DFT results

| compound | space group | system | method | remark | result |
|---|---|---|---|---|---|
| Tl₂FrCl₃(100) surface | I4/mmm, No. 139 | 4.7 Å thick film | mBEEF | - | ionization potential (IP) 5.89 eV |
| ULi₂Br₆ | P3̄1c, No. 163 | nanosheet, N = 2 layers | LDA+U | not the ground state | magnetic moment per atom 0.22 μB per atom |
| LuSi₂TaO₈ | I4̄m2, No. 119 | neutral Va_O (site 1 of 2), 36-atom supercell | DD-r2SCANH+SOC | - | calculated widest gap in the density of states around EF 3.779 eV; calculated HOMO-LUMO energy gap ΔEHL 3.779 eV |
| MgCaBa₃ | Cmcm, No. 63 | neutral Ca_Ba (4-fold site), 30-atom supercell | r²SCAN | - | average outward movement of the atoms coordinating the defect site -0.348 angstrom; largest atomic shift in the host crystal 0.454 angstrom |
| InAgSTe(010) surface | Cc, No. 9 | 13.0 Å thick film | MS1 | - | E_vac − E_CBM 4.33 eV |
| C15 Co₂Zr | - | Hf_Zr, on 1 of 8 sublattice sites | HSE06 | - | mean density of states in a window of roughly ±0.4 eV centred on EF 0.815 states/eV per atom |
| SrPdTe | I41md | (110) surface, 18.8 Å film | PBEsol | - | E_surf 0.59 J/m² |
| CrAg₂Br₆ | R3̄, No. 148 | - | MGGAC | - | mean density of states in a window of roughly ±0.2 eV centred on EF 0.740 states/eV per atom; spin polarisation near the Fermi level 70.13 %; largest single-site spin moment (m_max) 3.028 μ_B |
| Zn₃Se₂Te | Cc, No. 9 | - | HSE06 | - | formation energy per atom -0.77 eV atom⁻¹ |
| Sn₃HfS₆Se₂ | P3m1, No. 156 | neutral Se_S (site 5 of 6), 36-atom cell, μi = μi(pure element) | PET-OMat-S+D3(BJ) (machine-learned potential) | - | formation enthalpy 0.52 eV |
| Mg₃S₂Se | Cc, No. 9 | neutral Va_S (site 2 of 2), 48-atom cell, μi = μi(pure element) | BLYP | doubtful: it includes the strain energy of another functional's geometry | formation enthalpy 4.37 eV |
| Ag₂TbSi₂ | I4/mmm, No. 139 | - | PBEsol | - | mean density of states in a window of roughly ±0.2 eV centred on EF 1.821 states/eV per atom; spin polarisation near the Fermi level -87.80 %; largest single-site spin moment (m_max) 5.846 μ_B |
| In₄CuAu | P4/mmm, No. 123 | - | PBEsol | - | atomic volume 21.8 Å3/atom |
| ScYSe₂(112̄0) surface | R3m, No. 160 | 9.6 Å thick film | PBEsol | - | mean density of states in a window of roughly ±0.2 eV centred on EF 0.622 states/eV per atom |
| Cs2KInBr4 | I4/mmm | - | PET-OMAD-S (machine-learned potential) | - | shear modulus (VRH average) 5.81 GPa; polycrystalline Young's modulus (Hill) 15.38 GPa; single-crystal elastic constant C11 34.19 GPa; single-crystal elastic constant C12 4.76 GPa; single-crystal elastic constant C13 4.73 GPa; single-crystal elastic constant C33 33.80 GPa |
| SrMgAu2Zn2 | P-3m1 | (11-20) surface, 9.0 Å film | PBEsol | - | work function φ 3.75 eV |
| VMgO₃ | Cmcm, No. 63 | - | BEEF-vdW | - | largest single-site spin moment (m_max) 0.998 μ_B |
| Ni₃PtCa₂ | R3̄m, No. 166 | Sr_Ca, on 1 of 8 sublattice sites | r²SCAN | - | length of lattice vector a 5.100 angstrom; c 12.87 angstrom; average distance from the impurity site to the 16 nearest atoms 3.087 angstrom; ΔV/V (per-atom volumes) 1.234 % |
| AlSc₆N₇(001) surface | C2/m, No. 12 | 13.8 Å thick film | PBEsol | - | calculated bandgap energy 0.41 eV |
| IrZr₆TeSe | P6̄2c, No. 190 | - | PET-OMat-S (machine-learned potential) | - | formation energy per atom -0.71 eV atom⁻¹ |
| TaOI2 | - | sheet | HSE06 | - | calculated widest gap in the density of states around EF 1.815 eV; calculated HOMO-LUMO energy gap ΔEHL 1.815 eV |
| Fr2AsOF5 | I4mm | (100) surface, 12.7 Å film | HISS | - | ionization potential (IP) 7.61 eV |
| RbLiCdS2 | C2/m | neutral S vacancy (5-fold site), 30-atom cell | r²SCAN | - | average outward movement of the atoms coordinating the defect site -0.086 angstrom; largest atomic shift in the host crystal 0.530 angstrom |
| Li2NiO2 | P-3m1 | (0001) surface, 14.8 Å film | WC | - | magnetic moment per atom 0.40 μB per atom |